Relaxed structures from a DFT study of the reaction Hf(NMe2)4 → Hf(NMe2)3* + NMe2* (dissociative adsorption) on Mo(110), with half a layer of O in threefold hollows (2×1)

They can include metastable forms and reference structures, such as a clean host or a free molecule. Learned potentials proposed many of the starting structures, and made any amorphous part.

A slab (C8H24HfMo64N4O8), relaxed in r2SCAN+rVV10 with the first 32 atoms held:
109
Lattice="10.8912 0 0 -3.6304 10.2683 0 0 0 30" pbc="T T F"
Mo 0.908 1.284 6
Mo 3.63 1.284 6
Mo 6.353 1.284 6
Mo 9.076 1.284 6
Mo 0 3.851 6
Mo 2.723 3.851 6
Mo 5.446 3.851 6
Mo 8.168 3.851 6
Mo -0.908 6.418 6
Mo 1.815 6.418 6
Mo 4.538 6.418 6
Mo 7.261 6.418 6
Mo -1.815 8.985 6
Mo 0.908 8.985 6
Mo 3.63 8.985 6
Mo 6.353 8.985 6
Mo 0 0 8.223
Mo 2.723 0 8.223
Mo 5.446 0 8.223
Mo 8.168 0 8.223
Mo -0.908 2.567 8.223
Mo 1.815 2.567 8.223
Mo 4.538 2.567 8.223
Mo 7.261 2.567 8.223
Mo -1.815 5.134 8.223
Mo 0.908 5.134 8.223
Mo 3.63 5.134 8.223
Mo 6.353 5.134 8.223
Mo -2.723 7.701 8.223
Mo 0 7.701 8.223
Mo 2.723 7.701 8.223
Mo 5.446 7.701 8.223
Mo 3.608 1.289 10.415
Mo 9.052 1.299 10.422
Mo 2.714 3.876 10.444
Mo 8.142 3.874 10.436
Mo 1.83 6.416 10.445
Mo 7.263 6.42 10.446
Mo 0.893 9.005 10.42
Mo 6.335 9.014 10.406
Mo 0.902 1.293 10.478
Mo 6.344 1.291 10.482
Mo -0.02 3.876 10.484
Mo 5.421 3.874 10.492
Mo -0.903 6.426 10.487
Mo 4.552 6.422 10.498
Mo -1.822 8.995 10.469
Mo 3.621 8.995 10.477
Mo 5.332 0.068 12.628
Mo 10.779 0.067 12.632
Mo 4.388 2.631 12.591
Mo 9.824 2.641 12.597
Mo 2.62 7.765 12.602
Mo 8.068 7.834 12.584
Mo 1.795 2.515 12.673
Mo 7.226 2.53 12.682
Mo 0.907 5.086 12.674
Mo 6.422 5.155 12.718
Mo 0.025 7.654 12.67
Mo 5.458 7.692 12.652
Mo -0.882 10.243 12.68
Mo 4.548 10.243 12.686
Mo 8.928 5.157 12.758
Mo 3.457 5.102 12.874
O 1.288 0.89 13.813
O 6.749 0.902 13.816
O 0.356 3.448 13.793
O -0.439 6.055 13.844
O -1.362 8.626 13.792
O 4.049 8.616 13.798
O 5.787 3.47 13.905
O 5.096 6.146 13.95
N 7.729 5.276 14.813
H 7.502 7.387 14.984
N 3.285 4.715 15.132
H 3.098 2.599 15.267
H 8.167 3.229 15.273
H -1.334 4.333 15.424
H 1.506 5.847 15.442
H -1.774 6.784 15.419
H 3.002 6.814 15.395
C 8.05 6.566 15.467
H 5.017 1.707 15.603
H 1.6 3.483 15.576
C 8.475 4.235 15.57
C 2.683 3.504 15.72
Hf 5.47 4.826 15.651
C 2.566 5.868 15.723
H 5.537 7.931 15.784
H 7.738 6.554 16.518
H 6.378 1.215 16.594
C 5.463 1.822 16.59
H 8.285 4.346 16.645
H 2.89 3.463 16.797
H 2.623 5.834 16.818
C 5.309 7.711 16.827
N 5.753 3.213 16.887
H 4.343 8.187 17.048
N 5.249 6.281 17.078
H 4.771 1.393 17.331
H 6.067 8.202 17.455
H 7.373 2.678 18.127
C 6.46 3.291 18.153
H 6.753 4.315 18.39
C 4.793 6.054 18.439
H 4.592 4.998 18.62
H 3.862 6.608 18.63
H 5.846 2.917 18.987
H 5.527 6.399 19.182

A slab (C8H24HfMo64N4O8), relaxed in r2SCAN+rVV10 with the first 32 atoms held:
109
Lattice="10.8912 0 0 -3.6304 10.2683 0 0 0 30" pbc="T T F"
Mo 0.908 1.284 6
Mo 3.63 1.284 6
Mo 6.353 1.284 6
Mo 9.076 1.284 6
Mo 0 3.851 6
Mo 2.723 3.851 6
Mo 5.446 3.851 6
Mo 8.168 3.851 6
Mo -0.908 6.418 6
Mo 1.815 6.418 6
Mo 4.538 6.418 6
Mo 7.261 6.418 6
Mo -1.815 8.985 6
Mo 0.908 8.985 6
Mo 3.63 8.985 6
Mo 6.353 8.985 6
Mo 0 0 8.223
Mo 2.723 0 8.223
Mo 5.446 0 8.223
Mo 8.168 0 8.223
Mo -0.908 2.567 8.223
Mo 1.815 2.567 8.223
Mo 4.538 2.567 8.223
Mo 7.261 2.567 8.223
Mo -1.815 5.134 8.223
Mo 0.908 5.134 8.223
Mo 3.63 5.134 8.223
Mo 6.353 5.134 8.223
Mo -2.723 7.701 8.223
Mo 0 7.701 8.223
Mo 2.723 7.701 8.223
Mo 5.446 7.701 8.223
Mo 3.611 1.298 10.421
Mo 9.056 1.293 10.413
Mo 2.716 3.871 10.433
Mo 8.131 3.875 10.438
Mo 1.821 6.423 10.439
Mo 0.891 9.012 10.416
Mo 6.336 9 10.413
Mo 0.905 1.289 10.474
Mo 6.345 1.295 10.486
Mo -0.016 3.87 10.465
Mo 5.419 3.868 10.503
Mo -0.896 6.43 10.479
Mo 4.556 6.415 10.512
Mo 7.258 6.413 10.464
Mo -1.821 8.996 10.469
Mo 3.624 8.992 10.477
Mo 5.337 0.082 12.616
Mo 10.793 0.054 12.631
Mo 9.829 2.632 12.57
Mo 4.403 2.694 12.636
Mo 2.612 7.808 12.593
Mo 8.064 7.821 12.601
Mo 1.809 2.518 12.674
Mo 7.232 2.521 12.689
Mo 0.902 5.099 12.664
Mo 8.989 5.151 12.739
Mo 5.444 7.641 12.683
Mo 0.019 7.666 12.659
Mo 4.57 10.236 12.678
Mo -0.873 10.252 12.683
Mo 6.442 5.131 12.818
Mo 3.442 5.155 12.792
O 1.293 0.898 13.815
O 6.778 0.883 13.808
O 0.343 3.433 13.752
O -1.351 8.638 13.796
O 4.079 8.627 13.8
O -0.405 6.066 13.854
O 5.828 3.413 14.014
O 5.026 6.06 14.002
N 7.864 5.288 14.547
H 7.43 7.364 14.797
H 8.129 3.219 15.041
N 2.752 5.181 15.143
H 3.157 7.275 15.219
C 7.962 6.538 15.305
H 5.189 1.334 15.35
H 1.436 6.833 15.351
C 8.221 4.211 15.488
Hf 4.796 4.518 15.525
H -1.886 6.828 15.456
H 1.932 3.261 15.597
C 2.46 6.545 15.623
H 0.773 4.6 15.675
H 9.26 4.334 15.818
C 1.807 4.307 15.87
H 3.628 0.944 16.108
H 4.996 7.577 16.16
C 4.604 1.432 16.262
H 7.463 6.426 16.267
H 7.581 4.246 16.38
N 4.451 2.826 16.637
H 2.531 6.585 16.719
H 1.983 4.414 16.946
H 5.128 0.874 17.052
N 5.403 5.713 17.08
C 5.285 7.164 17.127
H 6.237 7.633 17.413
H 2.838 2.414 17.943
C 3.826 2.897 17.947
H 4.542 7.478 17.873
H 3.694 3.93 18.275
H 6.125 4.153 18.3
C 6.034 5.239 18.3
H 7.044 5.664 18.417
H 4.436 2.379 18.701
H 5.459 5.535 19.19

A slab (C8H24HfMo64N4O8), relaxed in r2SCAN+rVV10 with the first 32 atoms held:
109
Lattice="10.8912 0 0 -3.6304 10.2683 0 0 0 30" pbc="T T F"
Mo 0.908 1.284 6
Mo 3.63 1.284 6
Mo 6.353 1.284 6
Mo 9.076 1.284 6
Mo 0 3.851 6
Mo 2.723 3.851 6
Mo 5.446 3.851 6
Mo 8.168 3.851 6
Mo -0.908 6.418 6
Mo 1.815 6.418 6
Mo 4.538 6.418 6
Mo 7.261 6.418 6
Mo -1.815 8.985 6
Mo 0.908 8.985 6
Mo 3.63 8.985 6
Mo 6.353 8.985 6
Mo 0 0 8.223
Mo 2.723 0 8.223
Mo 5.446 0 8.223
Mo 8.168 0 8.223
Mo -0.908 2.567 8.223
Mo 1.815 2.567 8.223
Mo 4.538 2.567 8.223
Mo 7.261 2.567 8.223
Mo -1.815 5.134 8.223
Mo 0.908 5.134 8.223
Mo 3.63 5.134 8.223
Mo 6.353 5.134 8.223
Mo -2.723 7.701 8.223
Mo 0 7.701 8.223
Mo 2.723 7.701 8.223
Mo 5.446 7.701 8.223
Mo 3.594 1.309 10.438
Mo 9.069 1.304 10.433
Mo 8.175 3.855 10.438
Mo 1.799 6.433 10.412
Mo 7.245 6.445 10.416
Mo 0.887 8.994 10.413
Mo 6.334 9 10.421
Mo 0.88 1.301 10.504
Mo 6.337 1.303 10.464
Mo 0.018 3.847 10.512
Mo 2.721 3.846 10.464
Mo 5.457 3.863 10.479
Mo -0.914 6.425 10.476
Mo 4.532 6.429 10.47
Mo -1.823 8.997 10.484
Mo 3.628 8.99 10.474
Mo 5.292 0.067 12.57
Mo 10.758 0.131 12.637
Mo 8.966 5.242 12.592
Mo 3.526 5.254 12.603
Mo 2.625 7.754 12.63
Mo 8.06 7.782 12.615
Mo 7.256 2.531 12.662
Mo 4.452 2.584 12.738
Mo 0.906 5.074 12.682
Mo 6.374 5.1 12.658
Mo 0.033 7.669 12.677
Mo 5.482 7.685 12.682
Mo -0.934 10.223 12.688
Mo 4.532 10.22 12.673
Mo 1.904 2.564 12.818
Mo 9.796 2.587 12.794
O 6.698 0.867 13.753
O -0.458 6.061 13.8
O 5.004 6.071 13.796
O -1.392 8.584 13.806
O 4.014 8.6 13.813
O 5.95 3.498 13.854
O 1.293 0.846 14.015
O 0.491 3.494 14.004
N 3.328 2.721 14.548
H 2.894 4.797 14.801
H 3.596 0.653 15.042
N 9.117 2.612 15.147
H -1.366 4.703 15.213
C 3.427 3.971 15.307
H 7.803 4.268 15.336
H -2.868 9.054 15.398
C 3.693 1.645 15.488
Hf 0.268 1.953 15.529
H 4.47 4.261 15.457
H 8.29 0.694 15.598
C 8.824 3.979 15.617
H 7.135 2.035 15.67
H 4.735 1.767 15.808
C 8.167 1.74 15.87
H 6.465 8.615 16.133
H 0.465 5.014 16.16
H 2.929 3.858 16.27
C 7.419 9.14 16.298
H 3.06 1.683 16.386
N -0.052 0.264 16.652
H 8.887 4.027 16.713
H 8.338 1.847 16.947
N 0.867 3.151 17.086
C 0.75 4.602 17.129
H -2.944 8.61 17.104
H 1.701 5.071 17.418
C 10.186 0.326 17.949
H 0.003 4.918 17.871
H 5.575 10.096 17.927
H 10.033 1.357 18.274
H 1.591 1.596 18.309
C 1.49 2.681 18.31
H 2.494 3.116 18.438
H 7.159 10.086 18.715
H 0.905 2.97 19.196

A slab (C8H24HfMo64N4O8), relaxed in r2SCAN+rVV10 with the first 32 atoms held:
109
Lattice="10.8912 0 0 -3.6304 10.2683 0 0 0 30" pbc="T T F"
Mo 0.908 1.284 6
Mo 3.63 1.284 6
Mo 6.353 1.284 6
Mo 9.076 1.284 6
Mo 0 3.851 6
Mo 2.723 3.851 6
Mo 5.446 3.851 6
Mo 8.168 3.851 6
Mo -0.908 6.418 6
Mo 1.815 6.418 6
Mo 4.538 6.418 6
Mo 7.261 6.418 6
Mo -1.815 8.985 6
Mo 0.908 8.985 6
Mo 3.63 8.985 6
Mo 6.353 8.985 6
Mo 0 0 8.223
Mo 2.723 0 8.223
Mo 5.446 0 8.223
Mo 8.168 0 8.223
Mo -0.908 2.567 8.223
Mo 1.815 2.567 8.223
Mo 4.538 2.567 8.223
Mo 7.261 2.567 8.223
Mo -1.815 5.134 8.223
Mo 0.908 5.134 8.223
Mo 3.63 5.134 8.223
Mo 6.353 5.134 8.223
Mo -2.723 7.701 8.223
Mo 0 7.701 8.223
Mo 2.723 7.701 8.223
Mo 5.446 7.701 8.223
Mo 3.611 1.298 10.421
Mo 9.055 1.293 10.413
Mo 2.716 3.871 10.433
Mo 8.131 3.876 10.438
Mo 1.821 6.422 10.438
Mo 0.892 9.012 10.415
Mo 6.337 9 10.413
Mo 0.905 1.288 10.474
Mo 6.345 1.296 10.485
Mo -0.016 3.869 10.464
Mo 5.418 3.869 10.503
Mo -0.896 6.43 10.479
Mo 4.556 6.414 10.512
Mo 7.259 6.413 10.464
Mo -1.821 8.996 10.469
Mo 3.624 8.992 10.476
Mo 5.337 0.081 12.615
Mo 10.793 0.053 12.631
Mo 9.829 2.633 12.57
Mo 4.404 2.697 12.637
Mo 2.612 7.809 12.592
Mo 8.063 7.821 12.603
Mo 1.809 2.518 12.673
Mo 7.234 2.523 12.688
Mo 0.902 5.098 12.662
Mo 8.99 5.151 12.739
Mo 5.444 7.641 12.683
Mo 0.021 7.666 12.658
Mo 4.571 10.236 12.677
Mo -0.872 10.252 12.681
Mo 6.442 5.131 12.819
Mo 3.442 5.154 12.792
O 1.292 0.899 13.813
O 6.776 0.883 13.806
O 0.344 3.433 13.753
O -1.349 8.638 13.795
O 4.08 8.628 13.8
O -0.403 6.065 13.854
O 5.83 3.413 14.015
O 5.027 6.06 14.004
N 7.867 5.289 14.548
H 7.435 7.366 14.798
H 8.127 3.221 15.046
N 2.758 5.181 15.146
H 3.164 7.273 15.211
C 7.965 6.539 15.306
H 1.442 6.835 15.338
H 5.298 1.347 15.393
C 8.229 4.213 15.49
Hf 4.799 4.518 15.528
H -1.884 6.828 15.46
H 1.936 3.262 15.599
C 2.464 6.548 15.616
H 0.778 4.601 15.673
H 9.272 4.332 15.808
C 1.811 4.308 15.871
H 3.734 0.914 16.119
H 5 7.582 16.152
C 4.69 1.433 16.29
H 7.462 6.428 16.267
H 7.597 4.256 16.388
N 4.485 2.825 16.649
H 2.53 6.597 16.712
H 1.983 4.416 16.948
H 5.212 0.895 17.096
N 5.398 5.72 17.082
C 5.282 7.172 17.122
H 6.234 7.639 17.413
H 2.853 2.386 17.924
C 3.832 2.886 17.946
H 4.535 7.491 17.862
H 3.676 3.917 18.27
H 6.118 4.166 18.31
C 6.021 5.252 18.308
H 7.026 5.684 18.433
H 4.437 2.38 18.713
H 5.437 5.546 19.193

A slab (C8H24HfMo64N4O8), relaxed in r2SCAN+rVV10 with the first 32 atoms held:
109
Lattice="10.8912 0 0 -3.6304 10.2683 0 0 0 30" pbc="T T F"
Mo 0.908 1.284 6
Mo 3.63 1.284 6
Mo 6.353 1.284 6
Mo 9.076 1.284 6
Mo 0 3.851 6
Mo 2.723 3.851 6
Mo 5.446 3.851 6
Mo 8.168 3.851 6
Mo -0.908 6.418 6
Mo 1.815 6.418 6
Mo 4.538 6.418 6
Mo 7.261 6.418 6
Mo -1.815 8.985 6
Mo 0.908 8.985 6
Mo 3.63 8.985 6
Mo 6.353 8.985 6
Mo 0 0 8.223
Mo 2.723 0 8.223
Mo 5.446 0 8.223
Mo 8.168 0 8.223
Mo -0.908 2.567 8.223
Mo 1.815 2.567 8.223
Mo 4.538 2.567 8.223
Mo 7.261 2.567 8.223
Mo -1.815 5.134 8.223
Mo 0.908 5.134 8.223
Mo 3.63 5.134 8.223
Mo 6.353 5.134 8.223
Mo -2.723 7.701 8.223
Mo 0 7.701 8.223
Mo 2.723 7.701 8.223
Mo 5.446 7.701 8.223
Mo 3.626 1.314 10.449
Mo 9.054 1.295 10.403
Mo 8.155 3.872 10.413
Mo 1.797 6.435 10.414
Mo 7.233 6.455 10.439
Mo 0.896 8.997 10.428
Mo 0.903 1.295 10.468
Mo 6.331 1.31 10.488
Mo 2.725 3.848 10.453
Mo -0.007 3.86 10.468
Mo 5.448 3.859 10.492
Mo -0.919 6.442 10.484
Mo 4.523 6.418 10.46
Mo -1.806 8.994 10.493
Mo 3.633 8.979 10.482
Mo 6.348 8.979 10.456
Mo 5.329 0.082 12.613
Mo 10.764 0.099 12.574
Mo 9.855 2.642 12.61
Mo 6.362 5.101 12.635
Mo 8.97 5.247 12.601
Mo 3.517 5.258 12.58
Mo 2.636 7.787 12.631
Mo 1.799 2.525 12.669
Mo 7.289 2.537 12.659
Mo 0.939 5.11 12.684
Mo 0.028 7.679 12.692
Mo -0.895 10.219 12.674
Mo 4.533 10.23 12.656
Mo 5.496 7.645 12.835
Mo 8.086 7.752 12.769
Mo 4.355 2.595 12.866
O 1.318 0.891 13.781
O 6.797 0.913 13.798
O 0.371 3.469 13.79
O -0.488 6.034 13.814
O 4.025 8.637 13.845
O 6.025 3.509 13.936
O -1.322 8.633 13.883
O 4.959 5.891 14.015
N 6.867 7.987 14.523
H 6.317 10.056 14.674
H 7.4 5.996 15.067
N 3.853 2.595 15.241
C 6.713 9.224 15.286
H 5.511 1.282 15.496
H 1.993 3.599 15.502
Hf 4.954 4.437 15.548
C 7.211 6.971 15.523
H 3.924 0.493 15.551
H 1.894 1.834 15.603
H 3.397 7.298 15.583
H 7.354 2.486 15.74
H -3.223 9.543 15.715
C 4.483 1.398 15.83
C 2.508 2.703 15.845
H 8.128 7.262 16.049
H 5.969 9.087 16.081
H 6.403 6.876 16.263
H 8.503 3.638 16.438
H 1.957 6.686 16.422
C 3.046 6.829 16.5
C 7.551 3.11 16.611
N 3.734 5.576 16.733
H 4.476 1.469 16.927
H 2.601 2.75 16.936
N 6.464 4.045 16.862
H 3.223 7.533 17.327
H 7.699 2.444 17.473
C 3.375 5.033 18.031
H 7.708 5.341 17.978
H 2.299 4.814 18.096
C 6.749 4.807 18.064
H 3.918 4.104 18.24
H 5.97 5.544 18.258
H 3.616 5.74 18.839
H 6.827 4.149 18.942

A slab (C8H24HfMo64N4O8), relaxed in r2SCAN+rVV10 with the first 32 atoms held:
109
Lattice="10.8912 0 0 -3.6304 10.2683 0 0 0 30" pbc="T T F"
Mo 0.908 1.284 6
Mo 3.63 1.284 6
Mo 6.353 1.284 6
Mo 9.076 1.284 6
Mo 0 3.851 6
Mo 2.723 3.851 6
Mo 5.446 3.851 6
Mo 8.168 3.851 6
Mo -0.908 6.418 6
Mo 1.815 6.418 6
Mo 4.538 6.418 6
Mo 7.261 6.418 6
Mo -1.815 8.985 6
Mo 0.908 8.985 6
Mo 3.63 8.985 6
Mo 6.353 8.985 6
Mo 0 0 8.223
Mo 2.723 0 8.223
Mo 5.446 0 8.223
Mo 8.168 0 8.223
Mo -0.908 2.567 8.223
Mo 1.815 2.567 8.223
Mo 4.538 2.567 8.223
Mo 7.261 2.567 8.223
Mo -1.815 5.134 8.223
Mo 0.908 5.134 8.223
Mo 3.63 5.134 8.223
Mo 6.353 5.134 8.223
Mo -2.723 7.701 8.223
Mo 0 7.701 8.223
Mo 2.723 7.701 8.223
Mo 5.446 7.701 8.223
Mo 9.054 1.292 10.406
Mo 8.157 3.87 10.411
Mo 1.796 6.438 10.412
Mo 7.233 6.455 10.435
Mo 0.895 8.999 10.43
Mo 0.903 1.294 10.472
Mo 3.626 1.315 10.451
Mo 6.332 1.309 10.491
Mo 2.725 3.848 10.45
Mo -0.006 3.86 10.466
Mo 5.448 3.856 10.488
Mo -0.92 6.444 10.482
Mo 4.522 6.42 10.458
Mo -1.806 8.997 10.495
Mo 3.633 8.979 10.488
Mo 6.347 8.98 10.461
Mo 5.327 0.086 12.615
Mo 10.766 0.103 12.584
Mo 9.855 2.637 12.609
Mo 6.364 5.102 12.618
Mo 3.516 5.256 12.565
Mo 8.972 5.251 12.596
Mo 2.637 7.79 12.638
Mo 1.803 2.526 12.67
Mo 7.292 2.531 12.664
Mo 0.933 5.109 12.672
Mo 0.026 7.68 12.692
Mo -0.895 10.223 12.68
Mo 4.531 10.224 12.671
Mo 5.493 7.646 12.838
Mo 8.085 7.749 12.771
Mo 4.362 2.611 12.862
O 1.324 0.898 13.795
O 6.788 0.914 13.806
O 0.368 3.469 13.786
O -0.483 6.035 13.814
O 6.034 3.525 13.922
O -1.324 8.632 13.885
O 4.018 8.624 13.862
O 4.962 5.872 13.994
N 6.864 7.96 14.533
H 6.336 10.03 14.702
H 7.364 5.962 15.032
N 3.819 2.705 15.251
H 2.502 5.977 15.336
C 6.724 9.191 15.307
H 3.819 0.598 15.526
H 5.435 1.343 15.519
H 1.986 3.764 15.475
H 8.202 3.989 15.48
C 7.189 6.926 15.518
H 1.837 2.014 15.634
Hf 5.02 4.474 15.582
H -3.207 9.498 15.736
C 4.401 1.479 15.832
C 2.48 2.87 15.852
H 8.117 7.178 16.045
H 5.981 9.054 16.103
H 6.382 6.833 16.261
H 2.825 7.396 16.33
C 2.733 6.3 16.361
H 8.201 2.586 16.547
C 7.943 3.654 16.488
N 6.541 3.868 16.77
H 4.366 1.524 16.929
H 2.576 2.963 16.942
N 3.947 5.674 16.855
H 1.859 6.045 16.979
H 8.59 4.192 17.196
C 6.178 3.353 18.077
H 6.424 2.285 18.165
C 4.27 6.182 18.171
H 4.344 7.28 18.162
H 5.102 3.46 18.259
H 5.225 5.789 18.52
H 6.699 3.883 18.887
H 3.499 5.92 18.911

A slab (C8H24HfMo64N4O8), relaxed in r2SCAN+rVV10 with the first 32 atoms held:
109
Lattice="10.8912 0 0 -3.6304 10.2683 0 0 0 30" pbc="T T F"
Mo 0.908 1.284 6
Mo 3.63 1.284 6
Mo 6.353 1.284 6
Mo 9.076 1.284 6
Mo 0 3.851 6
Mo 2.723 3.851 6
Mo 5.446 3.851 6
Mo 8.168 3.851 6
Mo -0.908 6.418 6
Mo 1.815 6.418 6
Mo 4.538 6.418 6
Mo 7.261 6.418 6
Mo -1.815 8.985 6
Mo 0.908 8.985 6
Mo 3.63 8.985 6
Mo 6.353 8.985 6
Mo 0 0 8.223
Mo 2.723 0 8.223
Mo 5.446 0 8.223
Mo 8.168 0 8.223
Mo -0.908 2.567 8.223
Mo 1.815 2.567 8.223
Mo 4.538 2.567 8.223
Mo 7.261 2.567 8.223
Mo -1.815 5.134 8.223
Mo 0.908 5.134 8.223
Mo 3.63 5.134 8.223
Mo 6.353 5.134 8.223
Mo -2.723 7.701 8.223
Mo 0 7.701 8.223
Mo 2.723 7.701 8.223
Mo 5.446 7.701 8.223
Mo 3.627 1.313 10.45
Mo 9.05 1.299 10.41
Mo 8.152 3.869 10.415
Mo 1.795 6.436 10.413
Mo 7.234 6.455 10.434
Mo 0.897 8.997 10.429
Mo 6.346 8.98 10.449
Mo 0.902 1.295 10.466
Mo 6.33 1.311 10.492
Mo 2.728 3.846 10.455
Mo -0.008 3.86 10.471
Mo 5.45 3.858 10.494
Mo -0.918 6.441 10.482
Mo 4.527 6.423 10.457
Mo -1.804 8.995 10.487
Mo 3.633 8.98 10.484
Mo 5.333 0.08 12.617
Mo 10.764 0.095 12.569
Mo 9.848 2.649 12.617
Mo 6.359 5.091 12.636
Mo 8.967 5.234 12.601
Mo 3.504 5.26 12.568
Mo 2.637 7.784 12.636
Mo 1.802 2.521 12.667
Mo 7.275 2.547 12.681
Mo 0.934 5.106 12.686
Mo 0.027 7.674 12.691
Mo 8.086 7.762 12.75
Mo -0.897 10.215 12.672
Mo 4.535 10.225 12.66
Mo 5.501 7.651 12.83
Mo 4.359 2.56 12.892
O 1.302 0.888 13.768
O 6.808 0.909 13.796
O 0.381 3.462 13.8
O -0.502 6.031 13.813
O -1.321 8.633 13.879
O 4.021 8.629 13.851
O 5.988 3.544 13.966
O 4.967 5.917 13.973
N 6.896 7.965 14.522
H 6.329 10.02 14.715
H 7.417 5.959 15.014
N 3.984 2.412 15.225
C 6.751 9.189 15.306
H 1.89 2.769 15.376
Hf 4.64 4.466 15.462
C 7.367 6.95 15.472
H 4.661 0.439 15.631
H 5.942 1.656 15.619
H -3.174 9.514 15.709
H 2.389 1.137 15.801
H -2.515 7.207 15.815
C 4.91 1.477 15.899
C 2.675 2.191 15.858
H 7.535 3.507 15.853
H 1.065 6.138 15.953
H 3.005 7.5 15.976
H 6.04 9.031 16.126
H 1.156 4.393 16.16
N 3.011 5.39 16.262
H 6.708 6.89 16.347
H 4.575 6.835 16.404
C 1.583 5.335 16.494
C 3.496 6.731 16.587
H 2.721 2.476 16.918
C 7.338 3.875 16.862
H 4.81 1.582 16.987
N 5.983 4.382 16.989
H 8.082 4.655 17.085
H 7.516 3.047 17.564
H 1.357 5.46 17.563
H 3.333 6.968 17.649
C 5.757 4.885 18.33
H 4.723 5.206 18.459
H 6.416 5.737 18.562
H 5.963 4.108 19.079

A slab (C8H24HfMo64N4O8), relaxed in r2SCAN+rVV10 with the first 32 atoms held:
109
Lattice="10.8912 0 0 -3.6304 10.2683 0 0 0 30" pbc="T T F"
Mo 0.908 1.284 6
Mo 3.63 1.284 6
Mo 6.353 1.284 6
Mo 9.076 1.284 6
Mo 0 3.851 6
Mo 2.723 3.851 6
Mo 5.446 3.851 6
Mo 8.168 3.851 6
Mo -0.908 6.418 6
Mo 1.815 6.418 6
Mo 4.538 6.418 6
Mo 7.261 6.418 6
Mo -1.815 8.985 6
Mo 0.908 8.985 6
Mo 3.63 8.985 6
Mo 6.353 8.985 6
Mo 0 0 8.223
Mo 2.723 0 8.223
Mo 5.446 0 8.223
Mo 8.168 0 8.223
Mo -0.908 2.567 8.223
Mo 1.815 2.567 8.223
Mo 4.538 2.567 8.223
Mo 7.261 2.567 8.223
Mo -1.815 5.134 8.223
Mo 0.908 5.134 8.223
Mo 3.63 5.134 8.223
Mo 6.353 5.134 8.223
Mo -2.723 7.701 8.223
Mo 0 7.701 8.223
Mo 2.723 7.701 8.223
Mo 5.446 7.701 8.223
Mo 9.072 1.307 10.441
Mo 2.71 3.869 10.4
Mo 1.803 6.44 10.413
Mo 7.232 6.428 10.414
Mo 0.877 9.007 10.433
Mo 6.336 9 10.427
Mo 0.902 1.295 10.493
Mo 3.622 1.276 10.456
Mo 6.357 1.293 10.482
Mo 0.001 3.857 10.494
Mo 5.438 3.859 10.465
Mo 8.178 3.863 10.452
Mo -0.913 6.423 10.469
Mo 4.531 6.429 10.479
Mo -1.843 8.989 10.473
Mo 3.618 9.008 10.478
Mo 10.774 0.154 12.633
Mo 1.822 2.546 12.628
Mo 4.406 2.702 12.6
Mo 3.538 5.2 12.624
Mo 8.958 5.238 12.603
Mo -0.019 7.659 12.648
Mo 2.611 7.795 12.606
Mo 8.051 7.794 12.603
Mo 7.237 2.515 12.657
Mo 0.937 5.091 12.658
Mo 6.375 5.112 12.676
Mo 5.468 7.666 12.697
Mo 4.543 10.235 12.685
Mo 1.7 10.266 12.733
Mo -0.868 10.245 12.815
Mo 9.79 2.573 12.857
O 6.782 0.901 13.826
O 5.897 3.489 13.81
O -0.453 6.039 13.786
O 4.923 6.041 13.813
O -1.455 8.525 13.831
O 4.031 8.598 13.817
O 0.554 3.504 13.931
O 1.372 0.935 14.034
N 4.16 0.107 14.519
H 3.775 2.198 14.768
H 0.814 8.303 14.974
N 9.34 2.608 15.225
C 4.124 1.316 15.332
H 8.058 4.3 15.396
H -1.1 4.689 15.354
C 0.747 9.274 15.47
H 8.535 0.677 15.616
Hf 0.518 2.036 15.558
H -2.782 9.108 15.631
H 5.112 1.548 15.744
H 7.37 2.003 15.739
C 9.059 3.972 15.715
H 1.079 5.12 15.692
C 8.406 1.713 15.929
H 1.69 9.434 16.007
H 3.412 1.193 16.159
H 2.765 5.012 16.225
H -0.079 9.225 16.19
C 1.726 4.768 16.495
H 6.676 8.827 16.642
C -3.225 9.308 16.606
N 1.558 3.343 16.736
H 9.072 3.991 16.814
N 0.313 0.467 16.85
H 8.58 1.779 17.01
H 1.481 5.346 17.398
H -2.599 8.817 17.367
H 3.436 3.166 17.696
C 2.372 2.946 17.873
H 2.276 1.879 18.073
C -0.159 0.725 18.198
H 9.747 0.269 18.376
H -0.248 1.8 18.389
H 2.078 3.493 18.781
H 0.53 0.313 18.95
